First-principles data

At the DFT-r2SCAN level, a vacant O site near the boundary between a nitrided SiO₂ film and the polar faces of the 4H polytype of SiC (0.4 Å into the amorphous SiO2 from interface 1, the Si face, (0001), of 4H-SiC against nitrided SiO2, total charge 0, reaction: Si-Si + H2 → Si-H + H-Si) (remark: one path at one site in one model; may include a change elsewhere in the stack; not checked against measurements) shows a ΔEIS vs. neutral site + H₂(g) of 0.02 eV, an ETS relative to neutral site + H₂(g) of 1.86 eV and a FS energy referenced to the separated reactants, neutral site and gas-phase H₂ of -0.32 eV. At the r2SCAN+rVV10 level, an O vacancy near the interface of nitrided SiO2 on Si(001) (1.2 Å into the amorphous SiO2 from interface 1, total charge 0, reaction: Si-Si + H2 → Si-H + H-Si) (remark: one path at one site in one model; not checked against measurements) shows a ΔEIS vs. neutral site + H₂(g) of -0.07 eV, an ETS relative to neutral site + H₂(g) of 2.27 eV and a FS energy referenced to the separated reactants, neutral site and gas-phase H₂ of 0.13 eV. According to DFT-r2SCAN, a regular Al-O bond near the interface of amorphous HfO2 on amorphous Al2O3 (0.3 Å into the amorphous Al2O3 from interface 2, total charge 0, reaction: among the atoms of Al-O + H2, a step that breaks H-H and forms Hf-H, Hf-H and O-H) (remark: one path at one site in one model; not checked against measurements) has a ΔEIS vs. neutral site + H₂(g) of 0.57 eV and a FS energy referenced to the separated reactants, neutral site and gas-phase H₂ of 1.55 eV. At the DFT-r2SCAN level, an O vacancy near the a-Al₂O₃/c-In₂O₃(001) (bixbyite) interface (2.5 Å into the bixbyite In2O3 from interface 2, total charge 0, reaction: the O vacancy + H2 → 2 H on its cations) (remark: one path at one site in one model; not checked against measurements) shows a ΔEIS vs. neutral site + H₂(g) of 1.05 eV, an ETS relative to neutral site + H₂(g) of 1.35 eV and a FS energy referenced to the separated reactants, neutral site and gas-phase H₂ of 0.08 eV. According to HISS, non-defect Zn-O bond near the interface of a-In₃GaZn₂O₈ covered by a-HfO₂ (0.4 Å into the amorphous HfO2 from interface 2, total charge 0, reaction: Zn-O + H2 → Zn-H + H-O) (remark: one path at one site in one model; the bonds that change differ from those named; not checked against measurements) has a ΔEIS vs. neutral site + H₂(g) of 0.79 eV, an ETS relative to neutral site + H₂(g) of 1.87 eV and a FS energy referenced to the separated reactants, neutral site and gas-phase H₂ of 0.87 eV. At the RPBE level, V_O near the a-Al₂O₃/a-InGa₃Zn₂O₈ interface (2.6 Å into the amorphous InGa3Zn2O8 from interface 1, total charge 0, reaction: the O vacancy + H2 → 2 H on its cations) (remark: one path at one site in one model; not checked against measurements) shows a ΔEIS vs. neutral site + H₂(g) of 0.85 eV, an ETS relative to neutral site + H₂(g) of 1.98 eV and a FS energy referenced to the separated reactants, neutral site and gas-phase H₂ of 1.04 eV. According to DFT-r2SCAN, V_O near the a-Al₂O₃/a-In₃GaZn₂O₈ interface (2.6 Å into the amorphous In3GaZn2O8 from interface 1, total charge 0, reaction: the O vacancy + H2 → 2 H on its cations) (remark: one path at one site in one model; the reactants have a lower arrangement; not checked against measurements) has a ΔEIS vs. neutral site + H₂(g) of 1.25 eV. At the HISS level, V_O near the a-Al₂O₃/a-InGaZnO₄ interface (1.4 Å into the amorphous Al2O3 from interface 2, total charge 0, reaction: the O vacancy + H2 → 2 H on its cations) (remark: one path at one site in one model; not checked against measurements) shows a ΔEIS vs. neutral site + H₂(g) of 0.30 eV, an ETS relative to neutral site + H₂(g) of 1.70 eV and a FS energy referenced to the separated reactants, neutral site and gas-phase H₂ of -0.54 eV. At the DFT-r2SCAN level, V_O near the a-HfO₂/a-InGa₃Zn₂O₈ interface (0.7 Å into the amorphous InGa3Zn2O8 from interface 1, total charge 0, reaction: the O vacancy + H2 → 2 H on its cations) (remark: one path at one site in one model; an end point may not be fully relaxed; not checked against measurements) shows a ΔEIS vs. neutral site + H₂(g) of 0.30 eV. According to HISS, an O vacancy near the interface of amorphous SiO2 on amorphous InGaZnO4 (model 2) (5.3 Å into the amorphous SiO2 from interface 2, total charge 0, reaction: Si-Si + H2 → Si-H + H-Si) (remark: one path at one site in one model; may include a change elsewhere in the stack; not checked against measurements) has a ΔEIS vs. neutral site + H₂(g) of -0.02 eV, an ETS relative to neutral site + H₂(g) of 1.71 eV and a FS energy referenced to the separated reactants, neutral site and gas-phase H₂ of -2.08 eV. According to RPBE, an O vacancy near the interface of orthorhombic Hf0.5Zr0.5O2(100) on amorphous SiO2 (1.8 Å into the orthorhombic Hf0.5Zr0.5O2 from interface 1, total charge 0, reaction: the O vacancy + H2 → 2 H on its cations) (remark: one path at one site in one model; not checked against measurements) has a ΔEIS vs. neutral site + H₂(g) of 0.30 eV, an ETS relative to neutral site + H₂(g) of 0.86 eV and a FS energy referenced to the separated reactants, neutral site and gas-phase H₂ of -0.54 eV. At the DFT-r2SCAN level, V_O near the a-HfO₂/a-SiO₂ interface (2.7 Å into the amorphous HfO2 from interface 1, total charge 0, reaction: the O vacancy + H2 → 2 H on its cations) (remark: one path at one site in one model; not checked against measurements) shows a ΔEIS vs. neutral site + H₂(g) of 1.28 eV, an ETS relative to neutral site + H₂(g) of 1.40 eV and a FS energy referenced to the separated reactants, neutral site and gas-phase H₂ of -1.23 eV. At the r2SCAN+rVV10 level, V_O near the a-Al₂O₃/a-InGaZn₄O₇ interface (6.4 Å into the amorphous InGaZn4O7 from interface 1, total charge 0, reaction: the O vacancy + H2 → 2 H on its cations) (remark: one path at one site in one model; not checked against measurements) shows a ΔEIS vs. neutral site + H₂(g) of 0.21 eV, an ETS relative to neutral site + H₂(g) of 1.14 eV and a FS energy referenced to the separated reactants, neutral site and gas-phase H₂ of -0.06 eV. According to RPBE, V_O near the a-HfO₂/a-InGaZn₄O₇ interface (0.6 Å into the amorphous InGaZn4O7 from interface 1, total charge 0, reaction: the O vacancy + H2 → 2 H on its cations) (remark: one path at one site in one model; the H2 is bound to the site; the reactants have a lower arrangement; not checked against measurements) has a ΔEIS vs. neutral site + H₂(g) of 1.88 eV. According to RPBE, an O vacancy near the interface of HfO₂/SiO₂ on Si(110) (1.9 Å into the amorphous SiO2 from interface 1, the upper (110) face of Si against SiO2, total charge 0, reaction: Si-Si + H2 → Si-H + H-Si) (remark: one path at one site in one model; not checked against measurements) has a ΔEIS vs. neutral site + H₂(g) of 0.82 eV, an ETS relative to neutral site + H₂(g) of 2.68 eV and a FS energy referenced to the separated reactants, neutral site and gas-phase H₂ of 0.41 eV. At the RPBE level, V_O near the a-HfO₂/a-InGaZnO₄ interface (2.0 Å into the amorphous InGaZnO4 from interface 2, total charge 0, reaction: the O vacancy + H2 → 2 H on its cations) (remark: one path at one site in one model; not checked against measurements) shows a ΔEIS vs. neutral site + H₂(g) of 0.91 eV, an ETS relative to neutral site + H₂(g) of 1.81 eV and a FS energy referenced to the separated reactants, neutral site and gas-phase H₂ of 0.87 eV.